First-principles data

Li2ClF (P4/mmm)
functional: PBEsol
remark: doubtful: the cell and its end members may not have kept one structure
ΔE_mix vs. Fm3̄m LiF and Fm3̄m LiCl: 174.8 meV per atom

Cl₃FLi₄ (Pm3̄m)
functional: LDA
remark: doubtful: the cell and its end members may not have kept one structure
ΔE_mix vs. Fm3̄m LiF and Fm3̄m LiCl: 118.3 meV per atom